crystal & symmetry & theory & net magnetization [Bohr magnetons per atom] \\
\hline
Sc2Sb & I4/mmm & r2SCAN & 0.46 \\
Rb2AgCaCl6 & P4/mmm, no. 123 & r²SCAN+rVV10 & 0.00 \\
YCo2Si & Cmcm & r2SCAN & 0.00 \\
YScMn2Si2C & Cm, no. 8 & r2SCAN & 0.01 \\
Zn4FeSe5 & Cm & r2SCAN & 0.00 \\
Na2CoGeO4 & Pc & r²SCAN+U & 0.38 \\
Ti4PTe5 & C2/m, no. 12 & r2SCAN & 0.00 \\
cobalt(III) phosphate (CoPO4) & P2_1, no. 4 & r²SCAN+U & 0.00 \\